Simulation summary

compound & system & theory & remark & log10 of the reactive sticking probability at 300 °C, assuming no blocking by the layer \\
\hline
the reaction RuCl4* → RuCl3* + Cl* on Ru/Si-terminated CsCl-type RuSi(110) precovered with 7.2 CH3 per nm² & 0.97 nm² cell & harmonic transition-state theory on optB88-vdW//rev-vdW-DF2 & the same calculation in rev-vdW-DF2 missed its lab check on clean surfaces' barriers; the saddle has no imaginary mode on a rigid slab; the surface itself rearranges; the layer rearranges into a higher form than its reference, and a lower one may exist; may be too fast, as any rise to the separated fragments isn't counted & -0.3 \\